compound, symmetry, functional, remark, formation energy per atom [eV/atom]
TbSBr, P4/nmm, SevenNet-0 (machine-learned potential), -, -1.79
NbTiC, No. 129, WC, doubtful: it includes the strain energy of another functional's geometry, -0.53
In2Ga2AlSb5, No. 119, r2SCAN+rVV10, -, -0.19
CuSiSO2, Pmc21, HSE06+D3(BJ), doubtful, -1.42
LaNiCuSi, P-6m2, SCAN, doubtful: it includes the strain energy of another functional's geometry, -0.54
Sr3Y4O9, No. 146, SevenNet-0 (machine-learned potential), -, -3.23
InAl3P4, No. 156, PET-OMat-S (machine-learned potential), -, -0.50
Al4PAs3, No. 38, PET-OMat-S (machine-learned potential), -, -0.51
CaAg2SnSe4, I-4, GGA-PBEsol, -, -0.57
V4CoZn, No. 123, HSE, doubtful: the reference from which the result counts may be unsound, 0.06
YFeSi, No. 129, revTPSS, doubtful: it includes the strain energy of another functional's geometry, -0.69
Sr2Ca3Bi2O2, No. 115, optB86b-vdW, -, -1.89
HfZrPtTe6, No. 8, LAK, doubtful: it includes the strain energy of another functional's geometry, -0.67
Ag2AsGaO4, P-3m1, HSE, -, -0.79
Sc2C, P-3m1, revTPSS, doubtful: it includes the strain energy of another functional's geometry, -0.52
HgHfPd, No. 129, HSE, -, -0.48